Computed values

formula	space group	case	method	remark	isotropic component of the phosphorus-31 hyperfine tensor [MHz]	³¹P anisotropic hyperfine coupling constant b (A∥ = a + 2b) [MHz]
zinc-blende gallium(III) phosphide	-	V_{P}, charge +2, spin 1/2, about C3v symmetry, nucleus: P with 4 Ga at 2.31 to 2.39 Å, 2.31 Å from the atom with the most spin, mean of 3 alike	PBEsol on HSE06 geometries	this charge is never the stable one; the isotropic part lacks core polarization; in a test radical the isotropic part was over 25% off the all-electron value	1.00	5.14
zinc-blende InP	F-43m	vacancy of In next to a vacancy of P, charge +1, spin 1/2, about Cs symmetry, nucleus: P with 4 In at 2.55 to 2.57 Å, 4.07 Å from the atom with the most spin	PBEsol on HSE06 geometries	the isotropic part lacks core polarization; in a test radical the isotropic part was over 25% off the all-electron value	24.1	17.1
4H-SiC	P63mc	P on Si's site next to a vacancy of C, 4H polytype, charge 0, spin 1/2, on the quasi-cubic site of C and the quasi-cubic site of Si, about Cs symmetry, nucleus: P with 3 C at 1.85 to 1.86 Å, part of the defect, 3.13 Å from the atom with the most spin	r2SCAN on HSE06 geometries	the isotropic part lacks core polarization	-25.5	-5.41
beta-silicon nitride	#176	P_{Si}-V_{N} pair, charge -3, spin 1/2, on the N site with 3 Si at a mean 1.74 Å, about Cs symmetry, nucleus: P with 2 Si at 2.16 Å, part of the defect and with the most spin	PBEsol on HSE06 geometries	its atoms moved far from the named sites; the isotropic part lacks core polarization; in a test radical the isotropic part was over 25% off the all-electron value	1056	170
alpha-quartz silicon dioxide	#154	F_{O}-P_{Si} pair, charge -1, spin 1/2, about C1 symmetry, nucleus: P with 3 O at 1.62 to 1.74 Å and 1 Si at 2.47 Å, part of the defect and with the most spin	hybrid DFT (HSE06)	this charge is never the stable one; the isotropic part lacks core polarization	818	122